{"compound": "orthorhombic CuAuNi2", "space_group": "Cmmm", "method": "r2SCAN", "remark": "doubtful", "mean Fermi velocity [10⁵ m/s]": 3.349}
{"compound": "Zn2GeS4", "space_group": "I-42m", "method": "PBEsol", "density [g/cm³]": 3.808, "mean distance to the nearest neighbour [Å]": 2.257, "lattice constant a [Å]": 5.389, "lattice constant c [Å]": 9.960, "mean distance from the Zn site to its 4 nearest neighbours [Å]": 2.322}
{"compound": "TiRhP", "space_group": "F-43m", "method": "MS2", "formation energy [eV per atom]": -0.90}
{"compound": "Al2B4N5As", "space_group": "R3", "method": "r2SCAN", "hole mass (harmonic mean over directions) [m_e]": 1.172, "shear modulus (Hill average) [GPa]": 130.2, "Young's modulus (Hill average) [GPa]": 323.4, "elastic constant C11 [GPa]": 502.2, "elastic constant C12 [GPa]": 136.1}
{"compound": "SrMg2TeO6", "space_group": "R-3", "system": "at 7.5 GPa", "method": "r2SCAN", "remark": "without LO-TO splitting", "highest zone-center phonon frequency [cm⁻¹]": 795}
{"compound": "hexagonal Ag4PdSr", "space_group": "P-6m2", "method": "r²SCAN+SOC", "density of states within about 0.2 eV of the Fermi level [states/eV per atom]": 0.275}
{"compound": "trigonal Zr3TiSSe7", "space_group": "P3m1", "system": "+1% equibiaxial strain in (0001)", "method": "HISS+SOC", "calculated smallest direct gap [eV]": 1.135}
{"compound": "monoclinic PbCl2", "space_group": "P21/m", "system": "+1% equibiaxial strain in (100)", "method": "HSE06", "calculated smallest direct gap [eV]": 4.731, "energy relative to the unstrained cell [meV/atom]": 0.567, "mean in-plane stress, positive in tension [GPa]": 0.286, "experiment": "unstrained PbCl2 (orthorhombic, Pnma): band gap = 4.88 eV (298 K)"}